Calculated properties

According to r2SCAN, V3Co4Si (No. 47) has a density of 7.435 g/cm³, a mean distance to the nearest neighbour of 2.448 Å, a lattice constant a of 2.886 Å, a lattice constant b of 4.019 Å, a lattice constant c of 8.021 Å and a mean distance from the Co site to its first shell of neighbours of 2.538 Å.
At the PET-MAD-S 1.6 (machine-learned potential) level, Sr6AlInO2 (No. 225) (-0.75% (001) biaxial strain) shows a volume of 28.0 Å³ per atom.